r2SCAN predicts that the complex formed by H at an interstitial site and a Ge vacancy in alpha-quartz GeO₂ (P3₁21, no. 152) (charge 0, C1 symmetry, atom: the defect's H, with 1 O as neighbours) has a d(H···O) to the closest acceptor that O–H points towards of 2.01 Å, a donor–acceptor distance d(O···O) for the closest acceptor faced by O–H of 2.68 Å and an O-H···O angle to the nearest acceptor that the O-H bond points toward of 124 degrees.